crystal; space group; system; method; result
GdLuO3; P3m1; 1 + 1 superlattice; DFT (PBEsol); "crystallographic density D_x 9.546 g cm⁻³; average nearest-neighbor distance 2.252 Å; unit cell dimension a 3.637 Å; c lattice constant 5.774 Å; average distance between Gd and its 7 nearest neighbours 2.372 Å; average distance between Lu and its 7 nearest neighbours 2.340 Å"
Pt₂FeMo; P4/mmm, no. 123; -; DFT (PBEsol); "crystallographic density D_x 15.90 g cm⁻³; average nearest-neighbor distance 2.685 Å; unit cell dimension a 2.707 Å; c lattice constant 7.727 Å; average distance between Mo and its 12 nearest neighbours 2.744 Å"
Pb3SnS2Te2; Cm; -; r2SCAN meta-GGA; "crystallographic density D_x 7.229 g cm⁻³; average nearest-neighbor distance 2.906 Å; unit cell dimension a 14.99 Å; unit cell dimension b 4.375 Å; c lattice constant 7.494 Å; conventional unit cell angle β 97.89 deg"
BiInP2; R3m; -; DFT (PBEsol); "crystallographic density D_x 7.213 g cm⁻³; average nearest-neighbor distance 2.762 Å; unit cell dimension a 3.859 Å; c lattice constant 20.66 Å; average distance between P and its 6 nearest neighbours 2.818 Å"